LiTlS in #198 was studied in r2SCAN meta-GGA, where its ΔHf equals -0.89 eV atom⁻¹.
Sr4Fe3CrO8 in #139 was studied in r2SCAN meta-GGA, where its ΔHf equals -2.31 eV atom⁻¹.
La2Ni2I in #194 was studied in r2SCAN+rVV10, where its ΔHf equals -0.77 eV atom⁻¹.
Within r2SCAN meta-GGA, URhAl in #189 is found to have a ΔHf of -0.69 eV atom⁻¹.